crystal; space group; functional; calculated E_gap with SO coupling [eV]
monoclinic ZnSc4Ga2SnS12; P2_1, #4; HSE06; 2.75